DFT results

formula, symmetry, functional, result
Sc2NiP, P21/m, r²SCAN, elastic constant (C44) 75.6 GPa; elastic constant (C55) 59.2 GPa; elastic constant (C66) 84.2 GPa; elastic constant (C15) 2.3 GPa; elastic constant (C25) 4.6 GPa; elastic constant (C35) 3.9 GPa
CdMn(CO3)2, R-3, r²SCAN+U, elastic constant (C15) -2.8 GPa
triclinic C8H7N5O2, "P-1, triclinic", r²SCAN+rVV10, elastic constant (C45) -0.5 GPa; elastic constant (C46) -1.1 GPa; elastic constant (C56) 0.3 GPa
triclinic BaPdF5, "P-1, triclinic", r²SCAN, elastic constant (C24) -5.1 GPa; elastic constant (C25) 0.5 GPa; elastic constant (C26) 2.2 GPa; elastic constant (C34) -6.3 GPa; elastic constant (C35) -1.4 GPa; elastic constant (C36) -5.9 GPa
WRu3, P63/mmc, r²SCAN, elastic constant (C11) 548 GPa; elastic constant (C12) 230 GPa; elastic constant (C13) 208 GPa; elastic constant (C33) 631 GPa; elastic constant (C44) 175 GPa
orthorhombic Na3POS3, "Cmc2_1, orthorhombic", r²SCAN, elastic constant (C44) 12.6 GPa; elastic constant (C55) 16.3 GPa; elastic constant (C66) 8.6 GPa
triclinic C16H20CaO12P2, "P-1, triclinic", r²SCAN+rVV10, elastic constant (C24) -2.1 GPa; elastic constant (C25) -1.7 GPa; elastic constant (C26) 0.0 GPa; elastic constant (C34) -2.8 GPa; elastic constant (C35) -14.6 GPa; elastic constant (C36) 0.5 GPa
monoclinic MgP4O11, "P2_1/c, monoclinic", r²SCAN, elastic constant (C11) 60.7 GPa; elastic constant (C12) 15.4 GPa; elastic constant (C13) 16.9 GPa; elastic constant (C22) 118 GPa; elastic constant (C23) 40.1 GPa; elastic constant (C33) 126 GPa